orthorhombic LiV₂O₅ in Pmn2₁ was studied in r²SCAN+U, where its density equals 3.32 g/cm³ and its energy above competing phases equals 52 meV/atom.

monoclinic Rb₂PbSe₂ in P2₁/c was studied in r²SCAN+rVV10, where its density equals 4.68 g/cm³, its energy above competing phases equals 14 meV/atom and its cohesive energy equals 3.08 eV/atom.

monoclinic BaSbAs₂ in C2/m was studied in optB86b-vdW, where its density equals 5.78 g/cm³, its energy above competing phases equals -9 meV/atom and its states at Fermi level equals 0.11 per eV per atom.

Within r2SCAN meta-GGA, orthorhombic CaBeAs₂ in Fmm2 is found to have a density of 4.31 g/cm³, an energy above competing phases of 22 meV/atom and a states at Fermi level of 0.02 per eV per atom.

trigonal Ni₄Ta₂O₉ in P3̄c1 was studied in r2SCAN meta-GGA, where its density equals 7.83 g/cm³, its energy above competing phases equals 19 meV/atom and its cohesive energy equals 6.07 eV/atom.

Within r2SCAN meta-GGA, cubic FePd₆Bi in Fm3̄m is found to have a density of 11.87 g/cm³, an energy above competing phases of 41 meV/atom, a cohesive energy of 4.10 eV/atom and a states at Fermi level of 0.18 per eV per atom.

Within DFT (PBEsol), DyCr2Si2C in P4/mmm is found to have a density of 7.00 g/cm³ and a states at Fermi level of 0.78 per eV per atom.

Within r2SCAN meta-GGA, orthorhombic ZrTiN in Pmmn is found to have a density of 5.86 g/cm³, an energy above competing phases of 73 meV/atom, a cohesive energy of 6.40 eV/atom and a states at Fermi level of 0.61 per eV per atom.